Calculated properties

When Cs3Ag2Cl3IBr (I-4m2, #119) is calculated with HSE, the heat of formation is -1.4 eV atom⁻¹.
We ran GGA-PBEsol on LaNi2GeSb (P4/nmm, #129) (remark: without LO-TO splitting) and found that its highest phonon wavenumber at q = 0 (without LO–TO splitting) is 255 cm^-1.
When a Sr5N2Se2(110) slab (C2/m, #12) (9.2 Å slab) is calculated with r²SCAN+D4, the ionisation energy is 3.6 eV.
When a sheet of W2MoS4Te2 (Cm) (2 layers) is calculated with SG4 (remark: doubtful), the E_vac − E_CBM is 3.1 eV.
We ran r²SCAN on NaLiCaMgBr6 (R3, #146) and found that its heat of formation is -2.0 eV atom⁻¹.
When Mg3Ru3Ga2B (P-62m, #189) is calculated with r²SCAN+SOC, the N(E) within ~0.4 eV of EF is 0.502 states/eV per atom.
When the (11-20) surface of PdZnF6 (R-3) (5.0 Å film) is calculated with GGA-PBEsol, the E_vac − E_CBM is 7.2 eV.
We ran OFR2 on Cu6CrO8 (Fm-3m, #225) and found that its N(E) within ~0.4 eV of EF is 0.378 states/eV per atom, its DOS spin polarization near EF is -1.72 % and its largest local magnetic moment (spin contribution) is 2.286 μ_B.
When La6AgAuO12 (C2/m, #12) is calculated with SCAN+rVV10, the CBM effective mass is 1.82 m₀.
When K2Mg2CuAgSe4 (P-1, #2) is calculated with PET-OMat-S (machine-learned potential), the Debye characteristic temperature from elastic data is 150.8 K.
We ran PET-OMat-S (machine-learned potential) on RuCo2Ni2Al5 (Amm2, #38) (remark: without LO-TO splitting) and found that its highest phonon wavenumber at q = 0 (without LO–TO splitting) is 401 cm^-1.
When a neutral Zn-on-Mg antisite (next to 8 Mg and 4 Zn) in Mg5ZnIn2 (C2/m) (32-atom cell, from the pure elements) is calculated with r²SCAN+rVV10, the defect formation energy is -0.1 eV.
We ran SG4 on TaNbAsP (Pc, #7) and found that its theoretical E_gap (HOMO-LUMO) is 0.000 eV.
When an Ag5Se2S(100) slab (Imm2, #44) (10.9 Å slab) is calculated with HSE, the N(E) within ~0.2 eV of EF is 0.362 states/eV per atom.
When neutral Cu on the Al site (site 5 of 6) in Pt3CuAl6 (P3m1, #156) (supercell of 40 atoms) is calculated with r²SCAN-L, the N(E) within ~0.4 eV of EF is 0.206 states/eV per atom.
We ran HSE on Cd-site Sb (site 2 of 2) in Cd3HgTe4 (I-42m, #121) (1/15 substitution) and found that its theoretical largest spacing between adjacent energy levels near the Fermi level is 1.074 eV and its theoretical E_gap (HOMO-LUMO) is 0.000 eV. In experiments on Cd0.75Hg0.25Te (alloy, F-43m), the optical gap is 1.15 eV (film, electrodeposited as x = 0.72, annealed at 300 C with Hg loss, optical absorption).
We ran HSE06+D3(BJ) on As substituting for Ta in 2H-TaS2 (P63/mmc) (1 in 8) (remark: doubtful: the cells may differ in a second way, such as a distortion that only some of them made, so their differences needn't come from the stated change) and found that its N(E) within ~0.4 eV of EF is 0.325 states/eV per atom.
We ran HSEsol on Ta2Ni4AlGe5 (I4/mmm, #139) and found that its theoretical band-gap energy is 0.0 eV.
We ran r²SCAN on a neutral vacancy on the Ba sublattice (14-fold site) in Ba4Ag2O (P21/m, #11) (supercell of 28 atoms) (remark: doubtful: a label or description may not fit the structure that was computed) and found that its avg. 1NN radial relaxation around the defect (+ outward, − inward) is 0.571 Å.
We ran r²SCAN on a CaMgCu(010) slab (P21/c, #14) (8.5 Å slab) and found that its N(E) within ~0.2 eV of EF is 0.578 states/eV per atom.
We ran r²SCAN+SOC on Al-site Sn (6-fold site) in Y3Ag2Al7 (C2/m, #12) (1/21 substitution) and found that its N(E) within ~0.4 eV of EF is 0.315 states/eV per atom.
When an isolated sheet of SnAs is calculated with LDA, the ionisation energy is 5.5 eV.
We ran r²SCAN on a thenardite-type Cd2SiO4(001) slab (5.9 Å slab) and found that its γ_surf is 0.9 J/m2.
When Al-site Be (site 2 of 4) in Al7P2As5 (I-4m2, #119) (1/14 substitution) is calculated with optB88-vdW (remark: doubtful: it includes the strain energy of another functional's geometry), the substitution energy E_sub is 1.5 eV.